DFT results

r2SCAN gives N_i (q = 0) in monoclinic Sc4CN [#10] (24 atoms per supercell) a DOS near EF (about ±0.4 eV) of 0.634 states/eV per atom. LDA gives Ni_Ir in tetragonal CaMnIrGe2 [#119] (with 11.1% nickel) a DOS near EF (about ±0.4 eV) of 0.592 states/eV per atom, a spin polarization P close to the Fermi level of -31.65 %, a net μ_spin per cell of 21.46 Bohr magnetons and a maximum atom-resolved spin moment of 2.446 Bohr magnetons. HSEsol predicts that a two-dimensional crystal of trigonal InSnCrF6 [#143] (2 monolayers) has a net spin moment of 0.33 μB per atom. HSE06 predicts that the (100) surface of orthorhombic strontium zincate (SrZnO2) [#62] (film 8.7 angstroms in thickness) has a ⟨dNN⟩ of 2.027 Å, a z_max − z_min of the slab's atomic positions of 9.486 Å and a minimum interatomic distance of 1.828 Å. PBEsol gives orthorhombic Fe5As [#65] a polycrystalline longitudinal sound velocity of 5.851 km s⁻¹, a transverse sound velocity vt of the polycrystalline aggregate of 3.057 km s⁻¹ and a Debye characteristic temperature from elastic data of 455.2 K. r2SCAN gives a neutral H interstitial in SrY3Zn4 [P4/mmm] (32-atom cell) a DOS near EF (about ±0.4 eV) of 0.671 states/eV per atom. SevenNet-0 (machine-learned potential) gives the (0001) surface of rhombohedral magnesium orthovanadate (Mg3V2O8) [#166] (film 13.7 angstroms in thickness) a γ_surf of 1.50 J m-2. PBEsol gives Ti_Mn in monoclinic ZrMnIr [#12] (1 in every 12 substituted) a DOS near EF (about ±0.4 eV) of 0.949 states/eV per atom, a spin polarization P close to the Fermi level of -2.90 % and a maximum atom-resolved spin moment of 2.190 Bohr magnetons. PBEsol gives tetragonal MnCo3Ni4Al8 [#139] a Γ-point frequency of the computational cell's topmost phonon branch of 410.2 cm-1, a Poisson's ratio (Voigt–Reuss–Hill average) of 0.268, a polycrystalline longitudinal sound velocity of 7.153 km s⁻¹, a transverse sound velocity vt of the polycrystalline aggregate of 4.028 km s⁻¹ and a Debye characteristic temperature from elastic data of 589.8 K. r2SCAN gives a hexagonal Mg3Hf3Zr(0001) slab [#176] (film 7.4 angstroms in thickness) a DOS near EF (about ±0.2 eV) of 0.929 states/eV per atom. rVV10 gives Va_N (q = 0) (site 1 of 3) in triclinic VS2N3Br2 [#2] (relative to the pure elements, supercell of 32 atoms) an E_f of -0.44 eV. HSE06+D3(BJ) gives a two-dimensional crystal of monoclinic AgSeO3 [#11] (1L) (remark: doubtful: it includes the strain energy of another functional's geometry) a heat of formation of -0.20 eV atom⁻¹. r²SCAN+rVV10 predicts that Se substituting for Te (4-fold site) in Rh3Te8 [R-3] (1 in 24) has a DOS near EF (about ±0.4 eV) of 0.323 states/eV per atom. LDA predicts that tetragonal Ca4CdHg3Ge4 [#121] (remark: doubtful: it includes the strain energy of another functional's geometry) has a heat of formation of -0.49 eV atom⁻¹. r²SCAN+SOC gives Sc6Te2Se [C2/m] (remark: doubtful: it includes the strain energy of another functional's geometry) a heat of formation of -1.02 eV atom⁻¹. PBEsol predicts that F substituting for O in SrRu2O6 [P-31m] (1 in 18) has a net μ_spin per cell of 1.004 Bohr magnetons and a maximum atom-resolved spin moment of 0.218 Bohr magnetons. r2SCAN predicts that monoclinic Zr6B3N2 [#12] has a DOS near EF (about ±0.4 eV) of 0.384 states/eV per atom. HISS predicts that a (101) surface slab of MgZr2Au3 (film thickness ca. 12 Å, Miller indices {301} in the underlying tetragonal lattice, Ag substitution at the outermost Au positions) has a computed bandgap energy of 0.00 eV. PET-MAD-S 1.6+D3(BJ) (machine-learned potential) predicts that orthorhombic In2TeS [#31] has a heat of formation of -0.55 eV atom⁻¹. vdW-DF-cx predicts that Sr_i (q = 0) in monoclinic Sr2CaAg2Al7 [#12] (36 atoms per supercell) has a DOS near EF (about ±0.4 eV) of 0.396 states/eV per atom. r2SCAN predicts that Te_Sb (site 1 of 2) in monoclinic Al5As3Sb2 [#8] (1 in every 6 substituted) has an a-axis lattice constant of 13.73 Å, a b lattice parameter of 4.166 Å, a c lattice constant of 10.18 Å, a mean dopant–neighbour distance over the 4 closest atoms of 2.727 Å and a relative change in mean atomic volume of -0.275 %. SevenNet-l3i5 (machine-learned potential) gives orthorhombic Sr3CaSn2O8 [#38] a heat of formation of -2.36 eV atom⁻¹. In experiments on CdS (α, wurtzite, P63mc), the formation enthalpy is -34.5 kcal/mol (298 K). LDA predicts that rhombohedral cadmium monosulfide (CdS) [#160] (remark: doubtful: it includes the strain energy of another functional's geometry) has a heat of formation of -0.66 eV atom⁻¹. LDA predicts that a neutral Ga vacancy (site 2 of 3) in InGa5P4As2 [C222] (24-atom cell, from the pure elements) (remark: doubtful: it includes the strain energy of another functional's geometry) has an E_f of 3.82 eV. r2SCAN gives a neutral Ga vacancy in GaAlBAs3 [Imm2] (54-atom cell) an average outward movement of the atoms coordinating the defect site of -0.208 Å and a largest atomic shift in the host crystal of 0.291 Å. vdW-DF2 gives Hg substituting for Li in Li2O [Fm-3m] (1 in 32) a net μ_spin per cell of 0.998 Bohr magnetons and a maximum atom-resolved spin moment of 0.213 Bohr magnetons. PBEsol gives Vac_Cs (q = 0) (10-fold site) in tetragonal Cs3MnCl5 [#140] (relative to the pure elements, supercell of 36 atoms) an E_f of 4.08 eV. HSE06 predicts that Co_Si in trigonal dimagnesium silicate (Mg2SiO4) [#164] (1 in every 6 substituted) (remark: doubtful: it includes the strain energy of another functional's geometry) has an energy of substitution of 6.90 eV. vdW-DF-C09 gives a tetragonal Fe2CoPd3(110) slab [#123] (film 5.6 angstroms in thickness) (remark: doubtful: it includes the strain energy of another functional's geometry) a γ_surf of 2.50 J m-2. HSE06 gives orthorhombic Al4ZrSiO10 [#38] a computed bandgap energy of 6.34 eV. HSE06 gives a monoclinic MgPb6S7(100) slab [#12] (film 12.9 angstroms in thickness) a ⟨dNN⟩ of 2.660 Å, a z_max − z_min of the slab's atomic positions of 11.65 Å and a minimum interatomic distance of 2.504 Å. r²SCAN+D3(BJ) predicts that a neutral Ta vacancy in Ta2WVS8 [Imm2] (24-atom cell, from the pure elements) has an E_f of 5.82 eV.